Within HSE06 ΔSCF on r2SCAN geometries, nitrogen substituting for oxygen paired with a hydrogen interstitial (N_O–H_i) in cubic yttria (charge 0, atom: Y with 5 O at 2.26 to 2.30 Å, 1 N at 2.31 Å and 1 H at 2.35 Å, 2.3 Å from the defect) (remark: such values missed their lab check, which had only other elements) is found to have a core-level Y 3d binding-energy shift (relative to the same site in the perfect crystal) of -0.28 eV and a core-level Y 3d binding-energy shift (relative to the mean over Y's sites in the perfect crystal) of -0.30 eV.